Calculated properties

| Formula | Symmetry | Functional | Result |
|---|---|---|---|
| CmH2Cl | P-3m1 | r2SCAN+rVV10 shifted to the HSE06 gap | static refractive index n(0) 2.20; high-frequency dielectric constant ε∞ 4.83; refractive index at 589 nm 2.29; optical birefringence (λ → ∞) 0.148; birefringence at 589 nm 0.187; Abbe value 15 |
| SrCrF5 | P212121 | r2SCAN+U shifted to the HSE06 gap | static refractive index n(0) 1.53; high-frequency dielectric constant ε∞ 2.33; refractive index at 589 nm 1.54; optical birefringence (λ → ∞) 0.010; birefringence at 589 nm 0.010; Abbe value 76 |
| EuMgNiH4 | P213 | r2SCAN shifted to the HSE06 gap | static refractive index n(0) 2.56; high-frequency dielectric constant ε∞ 6.55; refractive index at 589 nm 2.97; direct absorption edge (α = 1 μm⁻¹) 2.37 eV; computed absorption onset relative to the band gap 0.29 eV; direct absorption edge (α = 10 μm⁻¹) 2.44 eV |
| C10H9Mo2N3O8 | P-1 | r2SCAN+rVV10 shifted to the HSE06 gap | static refractive index n(0) 1.94; high-frequency dielectric constant ε∞ 3.76; refractive index at 589 nm 2.01; optical birefringence (λ → ∞) 0.332; birefringence at 589 nm 0.391; Abbe value 17 |
| SrB4O6F2 | P-1 | r2SCAN shifted to the HSE06 gap | static refractive index n(0) 1.49; high-frequency dielectric constant ε∞ 2.22; refractive index at 589 nm 1.50; optical birefringence (λ → ∞) 0.076; birefringence at 589 nm 0.078; Abbe value 94 |
| K4Na3AgCl8 | R-3m | r2SCAN+rVV10 shifted to the HSE06 gap | static refractive index n(0) 1.61; high-frequency dielectric constant ε∞ 2.60; refractive index at 589 nm 1.63; optical birefringence (λ → ∞) 0.002; birefringence at 589 nm 0.002; Abbe value 48 |
| TlIn2Br3 | P21/m | r2SCAN+rVV10 shifted to the HSE06 gap | static refractive index n(0) 2.55; high-frequency dielectric constant ε∞ 6.51; refractive index at 589 nm 2.89; optical birefringence (λ → ∞) 0.149; birefringence at 589 nm 0.310; direct absorption edge (α = 1 μm⁻¹) 2.29 eV |
| K2NaGaBr4 | P2/m | r2SCAN+rVV10 shifted to the HSE06 gap | static refractive index n(0) 1.81; high-frequency dielectric constant ε∞ 3.28; refractive index at 589 nm 1.86; optical birefringence (λ → ∞) 0.021; birefringence at 589 nm 0.023; Abbe value 21 |
| Rb3LaO3 | Imma | r2SCAN shifted to the HSE06 gap | static refractive index n(0) 1.78; high-frequency dielectric constant ε∞ 3.17; refractive index at 589 nm 1.83; optical birefringence (λ → ∞) 0.035; birefringence at 589 nm 0.036; direct absorption edge (α = 1 μm⁻¹) 3.41 eV |
| RbAgBrF | P-6m2 | r2SCAN+rVV10 shifted to the HSE06 gap | static refractive index n(0) 1.81; high-frequency dielectric constant ε∞ 3.27; refractive index at 589 nm 1.85; optical birefringence (λ → ∞) 0.128; birefringence at 589 nm 0.149; Abbe value 23 |
| CsCoAsCl6 | C2 | r2SCAN+U+rVV10 shifted to the HSE06 gap | static refractive index n(0) 1.87; high-frequency dielectric constant ε∞ 3.50; refractive index at 589 nm 1.93; optical birefringence (λ → ∞) 0.034; birefringence at 589 nm 0.045; Abbe value 19 |
| Rb2KHgF5 | Immm | r2SCAN shifted to the HSE06 gap | static refractive index n(0) 1.49; high-frequency dielectric constant ε∞ 2.21; refractive index at 589 nm 1.50; optical birefringence (λ → ∞) 0.028; birefringence at 589 nm 0.032; Abbe value 49 |
| Lu2WO6 | P2/c | r2SCAN shifted to the HSE06 gap | static refractive index n(0) 2.14; high-frequency dielectric constant ε∞ 4.59; refractive index at 589 nm 2.19; optical birefringence (λ → ∞) 0.092; birefringence at 589 nm 0.106; Abbe value 31 |
| NbP2S8 | P-4n2 | r2SCAN shifted to the HSE06 gap | static refractive index n(0) 2.35; high-frequency dielectric constant ε∞ 5.51; refractive index at 589 nm 2.50; optical birefringence (λ → ∞) 0.178; birefringence at 589 nm 0.255; direct absorption edge (α = 1 μm⁻¹) 2.64 eV |
| Sr2ZnNi2(PO4)4 | P1 | r2SCAN+U shifted to the HSE06 gap | static refractive index n(0) 2.07; high-frequency dielectric constant ε∞ 4.30; refractive index at 589 nm 1.63; optical birefringence (λ → ∞) 0.380; birefringence at 589 nm 0.395; direct absorption edge (α = 1 μm⁻¹) 1.45 eV |
| Hg3ZrS2Cl6 | P21/c | r2SCAN+rVV10 shifted to the HSE06 gap | static refractive index n(0) 2.14; high-frequency dielectric constant ε∞ 4.58; refractive index at 589 nm 2.23; optical birefringence (λ → ∞) 0.115; birefringence at 589 nm 0.132; Abbe value 18 |
| CaMn2O(PO4)2 | Pnma | r2SCAN+U shifted to the HSE06 gap | static refractive index n(0) 1.93; high-frequency dielectric constant ε∞ 3.71; refractive index at 589 nm 2.19; optical birefringence (λ → ∞) 0.156; birefringence at 589 nm 0.239; direct absorption edge (α = 1 μm⁻¹) 2.35 eV |
| EuZnCl4 | I41/a | r2SCAN+rVV10 shifted to the HSE06 gap | static refractive index n(0) 1.78; high-frequency dielectric constant ε∞ 3.17; refractive index at 589 nm 1.81; optical birefringence (λ → ∞) 0.015; birefringence at 589 nm 0.018; Abbe value 29 |
| Rb4GaBr5 | I4 | r2SCAN+rVV10 shifted to the HSE06 gap | static refractive index n(0) 1.73; high-frequency dielectric constant ε∞ 2.99; refractive index at 589 nm 1.77; optical birefringence (λ → ∞) 0.010; birefringence at 589 nm 0.014; Abbe value 22 |
| Ag2VO(P2O7) | P21/c | r2SCAN+U shifted to the HSE06 gap | static refractive index n(0) 1.85; high-frequency dielectric constant ε∞ 3.43; refractive index at 589 nm 1.89; optical birefringence (λ → ∞) 0.104; birefringence at 589 nm 0.122; Abbe value 28 |
| NaSnBr3 | Cmc21 | r2SCAN+rVV10 shifted to the HSE06 gap | static refractive index n(0) 2.09; high-frequency dielectric constant ε∞ 4.36; refractive index at 589 nm 2.21; optical birefringence (λ → ∞) 0.013; birefringence at 589 nm 0.007; Abbe value 11 |
| Ca2TaN3 | Cmce | r2SCAN shifted to the HSE06 gap | static refractive index n(0) 2.37; high-frequency dielectric constant ε∞ 5.63; refractive index at 589 nm 2.50; optical birefringence (λ → ∞) 0.091; birefringence at 589 nm 0.068; Abbe value 13 |
| Ca2Zn7F18 | P-1 | r2SCAN shifted to the HSE06 gap | static refractive index n(0) 1.49; high-frequency dielectric constant ε∞ 2.23; refractive index at 589 nm 1.50; optical birefringence (λ → ∞) 0.010; birefringence at 589 nm 0.010; Abbe value 90 |
| C2H4O | P21/c | r2SCAN+rVV10 shifted to the HSE06 gap | static refractive index n(0) 1.53; high-frequency dielectric constant ε∞ 2.36; refractive index at 589 nm 1.55; optical birefringence (λ → ∞) 0.054; birefringence at 589 nm 0.057; Abbe value 75 |
| Ag2Cu3F8 | C2/m | r2SCAN shifted to the HSE06 gap | static refractive index n(0) 1.62; high-frequency dielectric constant ε∞ 2.64; refractive index at 589 nm 1.65; optical birefringence (λ → ∞) 0.092; birefringence at 589 nm 0.110; Abbe value 28 |
| C8H24N4P4 | I41/a | r2SCAN+rVV10 shifted to the HSE06 gap | static refractive index n(0) 1.63; high-frequency dielectric constant ε∞ 2.64; refractive index at 589 nm 1.64; optical birefringence (λ → ∞) 0.029; birefringence at 589 nm 0.031; Abbe value 53 |
| Li2WO3(TeO3) | P21/c | r2SCAN shifted to the HSE06 gap | static refractive index n(0) 2.03; high-frequency dielectric constant ε∞ 4.12; refractive index at 589 nm 2.08; optical birefringence (λ → ∞) 0.146; birefringence at 589 nm 0.166; Abbe value 28 |
| RbAg2YCl6 | R3 | r2SCAN+rVV10 shifted to the HSE06 gap | static refractive index n(0) 1.79; high-frequency dielectric constant ε∞ 3.22; refractive index at 589 nm 1.83; optical birefringence (λ → ∞) 0.006; birefringence at 589 nm 0.007; Abbe value 33 |
| NaPaN2 | R-3m | r2SCAN shifted to the HSE06 gap | static refractive index n(0) 2.40; high-frequency dielectric constant ε∞ 5.76; refractive index at 589 nm 2.51; optical birefringence (λ → ∞) 0.397; birefringence at 589 nm 0.449; Abbe value 16 |
| Ca2SnO4 | Imma | r2SCAN shifted to the HSE06 gap | static refractive index n(0) 1.81; high-frequency dielectric constant ε∞ 3.27; refractive index at 589 nm 1.84; optical birefringence (λ → ∞) 0.041; birefringence at 589 nm 0.044; Abbe value 36 |
| Na2AgAcCl6 | R3 | r2SCAN+rVV10 shifted to the HSE06 gap | static refractive index n(0) 1.71; high-frequency dielectric constant ε∞ 2.93; refractive index at 589 nm 1.74; optical birefringence (λ → ∞) 0.014; birefringence at 589 nm 0.015; Abbe value 42 |
| LiMgWF6 | P-31c | r2SCAN+U shifted to the HSE06 gap | static refractive index n(0) 1.54; high-frequency dielectric constant ε∞ 2.38; refractive index at 589 nm 1.56; optical birefringence (λ → ∞) 0.020; birefringence at 589 nm 0.020; Abbe value 66 |